Within LDA, rhombohedral Al₃Ni₂ in R3̄m, rhombohedral is found to have a DOS near E_F (about ±0.2 eV) of 0.615 states/eV per atom.
Within r²SCAN, trigonal Ti₃Nb₃C₄ in P3̄m1, trigonal (under 10 GPa) is found to have a DOS near E_F (about ±0.2 eV) of 0.401 states/eV per atom.
Within GFN1-xTB (tight binding), R8 Ge (ε_biax = +0.8% in the (0001) plane) (remark: doubtful: the average over energy may be far from the value at the Fermi level itself, and can even change the other way) is found to have a DOS near E_F (about ±0.2 eV) of 0.087 states/eV per atom.
Within LDA, orthorhombic Mn₂FeCo in Pmm2, orthorhombic (uniaxial strain ε = +1% along [001]) (remark: doubtful) is found to have a DOS near E_F (about ±0.2 eV) of 1.166 states/eV per atom and an average electron speed at the Fermi level of 2.718 10⁵ m/s.
La2TiGaO6 in P4/mmm was studied in PBEsol, where its DOS near E_F (about ±0.2 eV) equals 0.342 states/eV per atom, its spin polarization near E_F equals 40.45 % and its largest single-site spin moment (m_max) equals 0.387 μB.
orthorhombic ordered HgTe₀.₅S₀.₅ in Fmmm, orthorhombic was studied in r²SCAN, where its DOS near E_F (about ±0.2 eV) equals 0.444 states/eV per atom.
Within PBEsol, trigonal GaAlNSb in P3m1, trigonal (same cell size and shape as GaAlNAs) is found to have a DOS near E_F (about ±0.2 eV) of 0.323 states/eV per atom and an average electron speed at the Fermi level of 5.384 10⁵ m/s.
CuPt-type GaSb₀.₅As₀.₅ was studied in LDA, where its DOS near E_F (about ±0.2 eV) equals 0.039 states/eV per atom.
cubic AgSn₃ in Pm3̄m, cubic ([001]–[110] shear strain: +4.5%) was studied in PBEsol (remark: doubtful), where its DOS near E_F (about ±0.2 eV) equals 0.394 states/eV per atom.
Within r²SCAN, rhombohedral PtPd₄ in R3̄m, rhombohedral (uniaxial [0001] strain of +2%, laterally clamped) is found to have a DOS near E_F (about ±0.2 eV) of 1.884 states/eV per atom.
Within PBE, orthorhombic PtAuCu₂Zn₄ in Pmmm, orthorhombic (same cell size and shape as CoAuCu₂Zn₄) is found to have a DOS near E_F (about ±0.2 eV) of 0.271 states/eV per atom.
LuPd2 in I4/mmm was studied in LDA, where its DOS near E_F (about ±0.2 eV) equals 0.592 states/eV per atom.
Within WC+SOC, fluorite-type CuAl2 in Fm-3m is found to have a DOS near E_F (about ±0.2 eV) of 0.284 states/eV per atom and an average electron speed at the Fermi level of 11.28 10⁵ m/s.
GeNi3Si4 in R3 was studied in PBE, where its DOS near E_F (about ±0.2 eV) equals 0.404 states/eV per atom.
orthorhombic PtAuSn₈ in C222, orthorhombic was studied in PBEsol, where its DOS near E_F (about ±0.2 eV) equals 0.416 states/eV per atom.
tetragonal AlAg in P4/nmm, tetragonal was studied in LDA, where its DOS near E_F (about ±0.2 eV) equals 0.254 states/eV per atom and its average electron speed at the Fermi level equals 9.674 10⁵ m/s.
Within PBEsol, AgBPb in P63/mmc is found to have a DOS near E_F (about ±0.2 eV) of 0.222 states/eV per atom.
Within rev-vdW-DF2, trigonal TiMoSe₄ in P3̄m1, trigonal is found to have a DOS near E_F (about ±0.2 eV) of 0.389 states/eV per atom.
Within PBEsol, trigonal KAlTe₂ in P3m1, trigonal (same cell size and shape as AgAlTe₂) (remark: doubtful) is found to have a DOS near E_F (about ±0.2 eV) of 0.161 states/eV per atom.
tetragonal ZrNb₂N₃ in I4/mmm, tetragonal was studied in LDA, where its DOS near E_F (about ±0.2 eV) equals 0.429 states/eV per atom.
tetragonal CeIr₂Ga₂ in I4/mmm, tetragonal was studied in revPBE (remark: doubtful), where its DOS near E_F (about ±0.2 eV) equals 1.149 states/eV per atom and its spin polarization near E_F equals 46.86 %.
rhombohedral Mg₂Sn₃O₅ in R3m, rhombohedral (same cell size and shape as Mg₂Zn₃O₅) was studied in PBEsol, where its DOS near E_F (about ±0.2 eV) equals 0.306 states/eV per atom.
monoclinic ordered Hf₀.₇₅Zr₀.₂₅N in C2/m, monoclinic was studied in PBEsol, where its DOS near E_F (about ±0.2 eV) equals 0.299 states/eV per atom.
orthorhombic ordered GaAs₀.₂₅Sb₀.₇₅ in Cmmm, orthorhombic was studied in PBE, where its DOS near E_F (about ±0.2 eV) equals 0.506 states/eV per atom.
rhombohedral Au₂Bi₂PNCl₂ in R3m, rhombohedral (under 4.5 GPa) was studied in vdW-DF-C09, where its DOS near E_F (about ±0.2 eV) equals 0.365 states/eV per atom.
hexagonal ordered Cd₀.₅Hg₀.₅ in P6̄m2, hexagonal was studied in LDA, where its DOS near E_F (about ±0.2 eV) equals 0.280 states/eV per atom and its average electron speed at the Fermi level equals 12.37 10⁵ m/s.
Within PBEsol, rhombohedral Ti₄C₃ in R3̄m, rhombohedral (ε_biax = -1.5% in the (101̄0) plane) is found to have a DOS near E_F (about ±0.2 eV) of 0.720 states/eV per atom, a strain energy of 3.089 meV/atom and a mean in-plane stress (negative in compression) of -2.677 GPa.
Within PBEsol, Y4ZnAs4O in P-43m (on the lattice of Y4ZnP4O) is found to have a DOS near E_F (about ±0.2 eV) of 0.198 states/eV per atom.
Within PBE, hexagonal LuGaGe in P6̄m2, hexagonal is found to have a DOS near E_F (about ±0.2 eV) of 0.296 states/eV per atom and an average electron speed at the Fermi level of 6.341 10⁵ m/s.
Within PW91, hexagonal ordered Sn₀.₅Ge₀.₅ in P6₃mc, hexagonal (uniaxial strain ε = +2.4% along [0001]) is found to have a DOS near E_F (about ±0.2 eV) of 0.059 states/eV per atom, a strain energy of 5.109 meV/atom and a σ_uniaxial (tensile > 0) of 2.236 GPa.
ScTiN2 in P4/mmm (at 10 GPa) was studied in rSCAN, where its DOS near E_F (about ±0.2 eV) equals 0.266 states/eV per atom and its average electron speed at the Fermi level equals 7.028 10⁵ m/s.
rhombohedral RuCo₃Si₄ in R3, rhombohedral (uniaxial [11̄00] strain of -4.5%, laterally clamped) was studied in PBEsol, where its DOS near E_F (about ±0.2 eV) equals 0.621 states/eV per atom, its spin polarization near E_F equals -20.31 %, its largest single-site spin moment (m_max) equals 0.209 μB and its σ_uniaxial (tensile > 0) equals -20.45 GPa.